PBEsol (partly with r2SCAN force constants) + T-matrix and Boltzmann transport gives substitutional W in cubic diamond (C) (neutral, 2 unpaired electrons, 1e20 defects/cm³, 300 K, relaxation-time approximation) (remark: the same calculation in r2SCAN missed its lab check; leaves out scattering by the defect's spin or reorientation; from a small supercell, whose images affect the defect strongly) an upper cutoff frequency for 50% of the cumulative phonon thermal conductivity of 12 THz and a phonon mean free path at 50% cumulative thermal conductivity of 120 nm.
PBEsol (partly with r2SCAN force constants) + T-matrix and Boltzmann transport predicts that Y on C's site in 4H-SiC (space group P63mc) (4H polytype, quasi-cubic (k) C site, charge +2, 1 unpaired electron, Y relaxed off the site, no free-carrier scattering, 1e20 defects/cm³, 300 K, relaxation-time approximation) (remark: the same calculation in r2SCAN missed its lab check on dopants that give free carriers; the defect's scattering is probably a little low; leaves out scattering by the defect's spin or reorientation; from a small supercell, whose images affect the defect strongly) has an upper cutoff frequency for 50% of the cumulative phonon thermal conductivity of 2.0 THz and a phonon mean free path at 50% cumulative thermal conductivity of 1600 nm.